First-principles data

crystal & space group & method & remark & InGaSb$_2$–InAlSb$_2$ mixing energy (P$\bar{4}$m2 endmembers as reference) [meV/atom] \\
\hline
In3AlGa2Sb6 & C2 & PBE+D3(BJ) & doubtful: it includes the strain energy of another functional's geometry & 0.995 \\